DFT results

Task: estimate the PBEsol ΔSCF on r²SCAN+rVV10 geometries result for a surface W atom (bonded to 10 W, and to N, C and Mo of the adsorbate; 0.1 Å above the adsorbate-free surface's top heavy atom) beside reacted Mo(NMe2)4 (split into C8H22MoN4 (on W) and 2 × H (on W)) on adsorbate-free W (110) facet (surface coverage 0.88 nm⁻²) (remark: its lab check passed, but had no case like this; other products may be lower).
Answer: W 4f7/2 binding energy (referenced to the Fermi level, calibrated to one measured line) 31.43 eV and binding energy offset of the tungsten 4f7/2 photoemission peak from the substrate's own peak 0.04 eV

Q: What does r²SCAN ΔSCF on r²SCAN+rVV10 geometries give for a W atom (bonded to 6 Cl) of intact adsorbed WCl6 on clean (110) surface of RuAl (surface coverage 1.00 nm⁻²) (remark: its lab check passed, but had no case like this; its calibration, in a metal, may not carry over; at best metastable, as a reacted form is lower; less sure for a transition metal in a compound)?
A: The W 4f7/2 binding energy (referenced to the Fermi level, calibrated to one measured line) is 32.71 eV.

Q: What does PBEsol ΔSCF on r²SCAN geometries give for a W atom (bonded to 2 O at 2.18 to 2.22 Å and 10 W at 2.65 to 3.32 Å; in the electrode's outer plane) in a stack of a-HfO₂ between tungsten (110) contacts (remark: atoms' shifts narrowly missed their lab check; one small model of the interface; the stack has a lower, rebuilt form)?
A: The W 4f7/2 binding energy relative to the Fermi level, calibrated to one measured line is 31.50 eV, the W 4f binding energy shift relative to the average peak position in the electrode interior is 0.36 eV, the ΔE_B(W 4f, initial state) relative to the electrode interior mean is 0.50 eV and the final-state component of the W 4f CLS (vs. mean line in the electrode interior) is -0.14 eV.

Q: What does r²SCAN ΔSCF give for a W atom (bonded to 1 O at 2.17 Å and 8 W at 2.66 to 3.34 Å; in the electrode's outer plane that the polarization points towards) in a stack of orthorhombic Hf0.5Zr0.5O2 between W(001) electrodes (remark: atoms' shifts narrowly missed their lab check; one small model of the interface)?
A: The W 4f7/2 binding energy relative to the Fermi level, calibrated to one measured line is 30.67 eV and the W 4f binding energy shift relative to the average peak position in the electrode interior is -0.29 eV.